Computed values

compound  system  theory  remark  result
a-InGaZnO (In:Ga:Zn = 4:1:1)  O atom (bonded to 2 In and 1 Ga; to 1 In and 2 Ga without the defect; 3.31 Å from the defect) at interstitial H (charge -1; as a hydroxyl; nearest metals Ga at 2.5 Å, Ga at 2.5 Å, In at 2.6 Å, In at 2.7 Å and In at 2.8 Å)  r²SCAN  such values missed their lab check; a learned potential made the glass; the structure isn't a minimum in HSE06; metals trap two of the electrons, and in HSE06 such forms are almost never as stable as charge +1  quadrupole coupling C_Q of ¹⁷O 4.01 MHz; field-gradient asymmetry η 0.13
amorphous GaZnO_x (Ga/Zn = 2/1)  O atom (bonded to 3 Ga; 2.76 Å from the defect) at an O vacancy holding two H (charge +2; as one H on metal and a hydroxyl; the missing O was bonded to 2 Ga and 2 Zn; nearest metals Ga at 1.7 Å, Ga at 2.3 Å, Zn at 2.4 Å, Zn at 2.5 Å and Ga at 3.5 Å)  HSE06 on r2SCAN geometries  such values missed their lab check; a learned potential made the glass  quadrupole coupling C_Q of ¹⁷O 2.66 MHz
amorphous InZnO_x (In/Zn = 1/2)  O atom (bonded to 1 In and 3 Zn; 3.22 Å from the defect) at an O vacancy (charge 0; the missing O was bonded to 2 In and 2 Zn; nearest metals Zn at 1.7 Å, In at 2.1 Å, In at 2.1 Å, Zn at 2.7 Å and Zn at 3.3 Å)  r²SCAN  such values missed their lab check; a learned potential made the glass; it may ionize in a larger cell  quadrupole coupling C_Q of ¹⁷O 2.21 MHz; field-gradient asymmetry η 0.45
a-InGaZnO (In:Ga:Zn = 2:3:1)  O atom (bonded to 2 In and 1 Ga; 2.86 Å from the defect) at an O vacancy (charge 0; the missing O was bonded to 3 In; nearest metals In at 1.8 Å, In at 2.0 Å, In at 2.5 Å, Zn at 3.4 Å and Ga at 3.5 Å)  HSE06 on r2SCAN geometries  such values missed their lab check; a learned potential made the glass  quadrupole coupling C_Q of ¹⁷O 6.52 MHz
amorphous In-Ga-Zn oxide (In:Ga:Zn = 5:1:3)  O atom (bonded to 1 Ga and 2 Zn at 1.89 to 1.95 Å), defect-free, quenched sample 6  r²SCAN  such values missed their lab check; a learned potential made the glass  quadrupole coupling C_Q of ¹⁷O 4.11 MHz; field-gradient asymmetry η 0.30
amorphous In-Zn oxide (In:Zn = 5:1)  O atom (bonded to 3 In; 3.25 Å from the defect) at interstitial H (charge +1; as a hydroxyl; nearest metals In at 2.6 Å, In at 2.8 Å, In at 2.9 Å, In at 2.9 Å and In at 3.1 Å)  LAK on r2SCAN geometries  such values missed their lab check; a learned potential made the glass  quadrupole coupling C_Q of ¹⁷O 3.55 MHz
amorphous InZnO_x (In/Zn = 1/3)  O atom (bonded to 4 Zn; 3.42 Å from the defect) at an O vacancy holding one H (charge -1; as H on metal; the missing O was bonded to 1 In and 3 Zn; nearest metals In at 1.5 Å, Zn at 1.8 Å, Zn at 1.9 Å, Zn at 2.2 Å and In at 3.3 Å)  r²SCAN  such values missed their lab check; a learned potential made the glass; it may ionize in a larger cell; metals trap two of the electrons, and in HSE06 such forms are almost never as stable as charge +1  quadrupole coupling C_Q of ¹⁷O 2.33 MHz; field-gradient asymmetry η 0.53
amorphous In-Ga-Zn oxide (In:Ga:Zn = 5:1:6)  O atom (bonded to 1 Ga and 3 Zn; 3.80 Å from the defect) at an O vacancy (charge +2; the missing O was bonded to 2 In and 2 Zn; nearest metals Zn at 2.1 Å, In at 2.2 Å, In at 2.3 Å, Zn at 2.4 Å and Zn at 3.2 Å)  HSE06 on r2SCAN geometries  such values missed their lab check; a learned potential made the glass  quadrupole coupling C_Q of ¹⁷O -3.49 MHz
a-InGaZnO (In:Ga:Zn = 3:2:1)  O atom (bonded to 2 In and 2 Zn; to 3 In and 2 Zn without the defect; 2.28 Å from the defect) at an O vacancy (charge +2; the missing O was bonded to 1 In, 1 Ga and 1 Zn; nearest metals Ga at 2.1 Å, Zn at 2.1 Å, In at 2.2 Å, Ga at 3.1 Å and Ga at 3.3 Å)  r²SCAN  such values missed their lab check; a learned potential made the glass  quadrupole coupling C_Q of ¹⁷O 1.92 MHz; field-gradient asymmetry η 0.84
amorphous InGaO_x (In/Ga = 3/1)  O atom (bonded to 2 In and 1 Ga at 1.87 to 2.11 Å), defect-free, melt-quenched sample 6  HSE06 on r2SCAN geometries  such values missed their lab check; a learned potential made the glass  quadrupole coupling C_Q of ¹⁷O 3.70 MHz
amorphous Ga-Zn oxide (Ga:Zn = 5:1)  O atom (neighbours Ga at 1.90 Å (which has 5 O), Ga at 1.95 Å (6 O), Zn at 1.97 Å (4 O); 2.69 Å from the defect) at interstitial H (charge -1; as H on metal; nearest metals Ga at 1.5 Å, Zn at 2.0 Å, Ga at 3.0 Å, Ga at 3.3 Å and Ga at 3.3 Å)  r²SCAN  such values missed their lab check; a learned potential made the glass; usually not the lowest form at this charge; includes a lasting rearrangement of the glass  quadrupole coupling C_Q of ¹⁷O 6.06 MHz; field-gradient asymmetry η 0.28
In2O3 with an amorphous structure  O atom (bonded to 3 In; 2.66 Å from the defect) at an O vacancy holding two H (charge 0; as two H on metals; the missing O was bonded to 4 In; nearest metals In at 2.0 Å, In at 2.2 Å, In at 2.3 Å, In at 2.4 Å and In at 3.3 Å)  LAK on r2SCAN geometries  such values missed their lab check; a learned potential made the glass  quadrupole coupling C_Q of ¹⁷O 4.48 MHz
amorphous In-Ga-Zn oxide (In:Ga:Zn = 1:2:1)  O atom (bonded to 1 In, 1 Ga and 2 Zn; to 1 In, 1 Ga and 1 Zn without the defect; 3.97 Å from the defect) at interstitial H (charge -1; as H on metal; nearest metals Ga at 1.6 Å, Zn at 2.2 Å, Zn at 2.6 Å, Ga at 3.1 Å and Ga at 3.2 Å)  HSE06 on r2SCAN geometries  such values missed their lab check; a learned potential made the glass; usually not the lowest form at this charge; includes a lasting rearrangement of the glass  quadrupole coupling C_Q of ¹⁷O 4.87 MHz
a-InGaZnO (In:Ga:Zn = 3:1:1)  O atom (bonded to 3 In and 1 Ga; 2.77 Å from the defect) at an O vacancy holding one H (charge +1; as H on metal; the missing O was bonded to 4 In; nearest metals In at 2.1 Å, In at 2.2 Å, In at 2.6 Å, In at 2.6 Å and In at 3.7 Å)  HSE06 on r2SCAN geometries  such values missed their lab check; a learned potential made the glass  quadrupole coupling C_Q of ¹⁷O -1.52 MHz
amorphous In-Ga oxide (In:Ga = 1:1)  O atom (bonded to 3 In; 3.34 Å from the defect) at an O vacancy holding one H (charge -1; as H on metal; the missing O was bonded to 2 In and 1 Ga; nearest metals Ga at 1.9 Å, In at 2.3 Å, In at 2.5 Å, In at 3.6 Å and Ga at 3.7 Å)  HSE06 on r2SCAN geometries  such values missed their lab check; a learned potential made the glass; it may ionize in a larger cell; metals trap two of the electrons, and in HSE06 such forms are almost never as stable as charge +1  quadrupole coupling C_Q of ¹⁷O 6.06 MHz
amorphous InGaO_x (In/Ga = 1/2)  O atom (bonded to 3 Ga; 2.28 Å from the defect) at an O vacancy holding two H (charge 0; as two H on metals; the missing O was bonded to 3 Ga; nearest metals Ga at 1.9 Å, Ga at 2.3 Å, Ga at 2.7 Å, Ga at 3.0 Å and Ga at 3.3 Å)  r²SCAN  such values missed their lab check; a learned potential made the glass; includes a lasting rearrangement of the glass  quadrupole coupling C_Q of ¹⁷O 5.61 MHz; field-gradient asymmetry η 0.46
amorphous InGaO_x (In/Ga = 1/5)  O atom (bonded to 3 Ga; 3.08 Å from the defect) at an O vacancy holding one H (charge -1; as H on metal; the missing O was bonded to 4 Ga; nearest metals Ga at 1.4 Å, Ga at 1.8 Å, Ga at 2.3 Å, Ga at 2.5 Å and Ga at 3.3 Å)  r²SCAN  such values missed their lab check; a learned potential made the glass; it may ionize in a larger cell; metals trap two of the electrons, and in HSE06 such forms are almost never as stable as charge +1  quadrupole coupling C_Q of ¹⁷O 5.21 MHz; field-gradient asymmetry η 0.24
amorphous GaZnO_x (Ga/Zn = 1/5)  O atom (bonded to 4 Zn; 2.97 Å from the defect) (the higher in coupling of 2 such) at an O vacancy with one H 2.3 Å away (charge -1; as H on metal; the missing O was bonded to 1 Ga and 3 Zn; the metals nearest to the vacant site are Zn at 1.3 Å, Ga at 1.5 Å, Zn at 2.0 Å, Zn at 2.4 Å and Zn at 3.5 Å)  HSE06 on r2SCAN geometries  such values missed their lab check; a learned potential made the glass; metals trap two of the electrons, and in HSE06 such forms are almost never as stable as charge +1  quadrupole coupling C_Q of ¹⁷O 3.62 MHz
a-InGaZnO (In:Ga:Zn = 1:4:1)  O atom (bonded to 3 Ga; 2.98 Å from the defect) at an O vacancy (charge 0; the missing O was bonded to 3 Ga; nearest metals Ga at 1.5 Å, Ga at 1.7 Å, Ga at 2.5 Å, Ga at 3.3 Å and Ga at 3.5 Å)  LAK on r2SCAN geometries  such values missed their lab check; a learned potential made the glass  quadrupole coupling C_Q of ¹⁷O 4.47 MHz
a-InGaZnO (In:Ga:Zn = 1:3:6)  O atom (bonded to 1 In, 1 Ga and 2 Zn; 2.81 Å from the defect) at interstitial H (charge -1; as H on metal; nearest metals In at 1.8 Å, Zn at 1.9 Å, Zn at 2.5 Å, Zn at 3.0 Å and Zn at 3.0 Å)  r²SCAN  such values missed their lab check; a learned potential made the glass; usually not the lowest form at this charge  quadrupole coupling C_Q of ¹⁷O 2.47 MHz; field-gradient asymmetry η 0.86
amorphous InGaO_x (In/Ga = 2/1)  O atom (bonded to 3 In; 3.38 Å from the defect) at interstitial H (charge -1; as H on metal; nearest metals Ga at 1.6 Å, In at 2.3 Å, In at 2.9 Å, In at 3.5 Å and In at 3.6 Å)  r²SCAN  such values missed their lab check; a learned potential made the glass; usually not the lowest form at this charge; includes a lasting rearrangement of the glass  quadrupole coupling C_Q of ¹⁷O 3.76 MHz; field-gradient asymmetry η 0.60
amorphous InZnO_x (In/Zn = 2/1)  O atom (bonded to 3 In; 3.35 Å from the defect) at an O vacancy holding two H (charge 0; as two H on metals; the missing O was bonded to 4 In; nearest metals In at 1.7 Å, In at 2.4 Å, In at 2.4 Å, In at 2.8 Å and Zn at 3.7 Å)  HSE06 on r2SCAN geometries  such values missed their lab check; a learned potential made the glass; includes a lasting rearrangement of the glass  quadrupole coupling C_Q of ¹⁷O 6.45 MHz
a-InGaZnO (In:Ga:Zn = 3:1:2)  O atom (bonded to 2 In and 1 Ga; 3.32 Å from the defect) at an O vacancy with one H 2.8 Å away (charge -1; as H on metal; the missing O was bonded to 1 In, 1 Ga and 2 Zn; the metals nearest to the vacant site are Ga at 1.5 Å, In at 1.8 Å, Zn at 2.7 Å, Zn at 2.9 Å and Zn at 3.0 Å)  HSE06 on r2SCAN geometries  such values missed their lab check; a learned potential made the glass; it may ionize in a larger cell; metals trap two of the electrons, and in HSE06 such forms are almost never as stable as charge +1  quadrupole coupling C_Q of ¹⁷O 5.90 MHz
amorphous GaZnO_x (Ga/Zn = 1/1)  O atom (bonded to 1 Ga and 2 Zn at 1.81 to 2.03 Å), defect-free, melt-quenched sample 3  r²SCAN  such values missed their lab check; a learned potential made the glass  quadrupole coupling C_Q of ¹⁷O 4.45 MHz; field-gradient asymmetry η 0.87
amorphous In-Ga-Zn oxide (In:Ga:Zn = 1:1:4)  O atom (bonded to 1 In, 1 Ga and 1 Zn; 3.15 Å from the defect) at an O vacancy (charge +2; the missing O was bonded to 2 In and 2 Zn; nearest metals Zn at 2.2 Å, Zn at 2.2 Å, Ga at 2.7 Å, In at 2.8 Å and In at 2.9 Å)  HSE06 on r2SCAN geometries  such values missed their lab check; a learned potential made the glass  quadrupole coupling C_Q of ¹⁷O 3.63 MHz
Ga2O3 with an amorphous structure  O atom (bonded to 3 Ga; 2.46 Å from the defect) at interstitial H (charge -1; as H on metal; nearest metals Ga at 1.6 Å, Ga at 1.9 Å, Ga at 2.9 Å, Ga at 3.0 Å and Ga at 3.4 Å)  HSE06 on r2SCAN geometries  such values missed their lab check; a learned potential made the glass; usually not the lowest form at this charge; includes a lasting rearrangement of the glass  quadrupole coupling C_Q of ¹⁷O 5.90 MHz
a-InGaZnO (In:Ga:Zn = 10:1:1)  O atom (bonded to 3 In at 2.05 to 2.12 Å), defect-free, melt-quenched sample 7  HSE06 on r2SCAN geometries  such values missed their lab check; a learned potential made the glass  quadrupole coupling C_Q of ¹⁷O -5.31 MHz
amorphous GaZnO_x (Ga/Zn = 1/2)  O atom (bonded to 2 Ga and 1 Zn; 3.73 Å from the defect) at an O vacancy holding two H (charge 0; as two H on metals; the missing O was bonded to 4 Zn; nearest metals Zn at 1.6 Å, Zn at 1.8 Å, Zn at 2.3 Å, Zn at 2.6 Å and Zn at 3.4 Å)  r²SCAN  such values missed their lab check; a learned potential made the glass  quadrupole coupling C_Q of ¹⁷O 4.74 MHz; field-gradient asymmetry η 0.65
amorphous In-Ga-Zn oxide (In:Ga:Zn = 2:1:3)  O atom (bonded to 1 In and 3 Zn; 2.57 Å from the defect) at two interstitial H from a split H2 (charge 0; as one H on metal and a hydroxyl; the metals nearest to either H are Zn at 1.7 Å, Zn at 1.8 Å, Zn at 2.2 Å, In at 2.6 Å and In at 2.8 Å)  HSE06 on r2SCAN geometries  such values missed their lab check; a learned potential made the glass  quadrupole coupling C_Q of ¹⁷O -2.29 MHz
InGaZnO4 with an amorphous structure  O atom (bonded to 2 In, 1 Ga and 1 Zn; 2.41 Å from the defect) at an O vacancy holding one H (charge -1; as H on metal; the missing O was bonded to 3 In; nearest metals In at 1.7 Å, In at 1.8 Å, In at 2.2 Å, Zn at 3.1 Å and In at 3.2 Å)  r²SCAN  such values missed their lab check; a learned potential made the glass; it may ionize in a larger cell; metals trap two of the electrons, and in HSE06 such forms are almost never as stable as charge +1  quadrupole coupling C_Q of ¹⁷O -1.46 MHz; field-gradient asymmetry η 0.67
amorphous InZnO_x (In/Zn = 1/1)  O atom (bonded to 2 In and 2 Zn; 2.98 Å from the defect) at interstitial H (charge -1; as H on metal; nearest metals In at 1.8 Å, In at 1.9 Å, Zn at 2.9 Å, Zn at 3.0 Å and Zn at 3.2 Å)  LAK on r2SCAN geometries  such values missed their lab check; a learned potential made the glass; usually not the lowest form at this charge  quadrupole coupling C_Q of ¹⁷O 3.33 MHz